| Crystal | Case | Theory | Remark | Segregation energy at the most favorable segregation site, referenced to the lowest-energy bulk Ru site (negative means segregation is favorable) [eV] |
|---|---|---|---|---|
| Mg at the (10-13)[1-210] symmetric tilt grain boundary in hcp Ru | 1.5 solute atoms per nm² | DFT (PBEsol) | the same calculation in r2SCAN missed its lab check | -0.68 |